Formula, Symmetry, System, Functional, Remark, Result
single W adatom on Cu(100) with Pd in a quarter of its top layer, -, -, transition-state theory on r2SCAN+rVV10, "not checked against measurements; functionals disagree on its spin; the added element's arrangement is assumed; the prefactor is assumed, and may be tenfold off", rate per path of exchange with a surface atom (25 °C) 410000 s⁻¹; rate per path of exchange with a surface atom (100 °C) 9.9e+06 s⁻¹; rate per path of exchange with a surface atom (250 °C) 3.7e+08 s⁻¹; rate per path of exchange with a surface atom (400 °C) 2.7e+09 s⁻¹
α-cristobalite SiO2(101) with 4.9 Cl per nm², -, "etch step (*O)2SiCl2 + Cl2(g) → (*O)SiCl3 + *OCl (Cl2 breaking the Si-O back bond; once the site has reacted with 1 HCl), 1.63 nm² cell", HSE06-D3(BJ)//r2SCAN+rVV10 with a ωB97M-V cluster correction, not checked against measurements, adsorption energy before reaction (negative if bound) -0.29 eV; reaction energy (from the separated reactants to the product) 1.30 eV
non-crystalline HfO2 layer over a non-crystalline InGa3Zn2O8 underlayer, -, added N atom (bonded to 2 O at 1.26 to 1.37 Å and 1 Hf at 2.17 Å; 0.3 Å into the amorphous HfO2 from the interface) at an O vacancy with added N (charge +4; spin moment 1 μB; 0.3 Å into the amorphous HfO2 from the interface) in a stack, DFT-HSE06, one small model of the interface; includes a wider rearrangement of the stack; atoms move off their sites, intrinsic-atomic-orbital (IAO) charge of N (ground state) 0.12 e
reaction Ir(C2H4)2(Cp)* → Ir(cyclo[CCHCHCHCH])(C2H4)2* + H* on Ir(111) precovered with 5.0 O per nm², -, 1.61 nm² cell, optB88-vdW//rev-vdW-DF2, "the same calculation in rev-vdW-DF2 missed its lab check on clean surfaces' barriers; the barrier may be too low, as DFT didn't follow the whole path; any barrier to entering the layer is left out; no saddle, as the path falls straight to the products", energy of the proposed path's top relative to the gas-phase reactant -0.96 eV
AlNTi2, P63/mmc, F trapped at a vacancy of N, RPBE on rescaled r2SCAN geometries, not checked against measurements, log10 of the vacancies per host atom needed to trap half of the F (100 °C) -12.0; log10 of the vacancies per host atom needed to trap half of the F (400 °C) -6.8; log10 of the vacancies per host atom needed to trap half of the F (800 °C) -4.4
w-AlN, -, "complex formed by substitutional Sc on the Al site and substitutional C on the N site, charge 0, spin 1/2, about C3v symmetry, nucleus: N with 4 Al at 1.90 to 1.93 Å, 5.13 Å from the atom with the most spin", r2SCAN on HSE06 geometries, in a test radical the isotropic part was over 25% off the all-electron value, isotropic ¹⁴N hyperfine coupling a 0.46 MHz; axial ¹⁴N hyperfine coupling b (A∥ = a + 2b) 0.26 MHz
polar o-ZrO2 co-doped with cation-site Al (3.12%) and anion-site Cl (1.56%), -, "stress-free, one quasi-random Zr31AlO63Cl cell", DFT (LDA), -, mean static permittivity (at fixed strain) 24.9; static permittivity along the long axis a (at fixed strain) 20.8; static permittivity along b (at fixed strain) 26.8; static permittivity along the polar axis c (at fixed strain) 27.0
protonolysis reaction BCl2OH(g) + H2O(g) → BCl(OH)2(g) + HCl(g), -, -, r2SCAN-D4//ωB97X-D3(BJ), -, reaction enthalpy at 298 K -50.7 kJ/mol
Si₂=S• centre in place of the Si₂=N• dangling bond near the interface of Si3N4 on the polar faces of GaN, -, "5.4 Å into the amorphous Si3N4 from interface 1, the Ga face, (0001), of GaN against Si3N4", DFT-HSE06, one site in one model; this method missed its lab check, isotropic S-33 hyperfine coupling of the atom with the most spin (charge state +1) 33.0 MHz
HfB2, P6/mmm, "AlB2-type structure, in tension along [0001], other stresses relaxed", RPBE, -, true tensile stress (at 30% tensile strain) 53.1 GPa; true tensile stress (at 32.5% tensile strain) 53.1 GPa; true tensile stress (at 35% tensile strain) 52.7 GPa; true tensile stress (at 37.5% tensile strain) 51.9 GPa
amorphous In-Zn oxide (In:Zn = 5:1), -, "O atom (bonded to 3 In and 1 Zn at 1.92 to 2.44 Å), defect-free, quenched sample 7", DFT-r2SCAN, such values missed their lab check; a learned potential made the glass, quadrupole coupling C_Q of ¹⁷O 2.87 MHz; field-gradient asymmetry η 0.52
HfO4Zr, Pc, "complex formed by substitutional Ti on the Hf site and substitutional C on the O site, an ordered alloy, in its lowest form at each charge", DFT-r2SCAN, not checked against measurements, "relaxation volume (charge +2, Fermi level at the valence band top) 0.2 Å³; relaxation volume (charge +2, Fermi level at the conduction band bottom) 4.3 Å³; slope of the formation energy with tensile biaxial strain in the (001) plane (charge +2, Fermi level at the valence band top) -4 meV/%; slope of the formation energy with tensile strain under uniaxial stress along [100] (charge +2, Fermi level at the valence band top) 14 meV/%"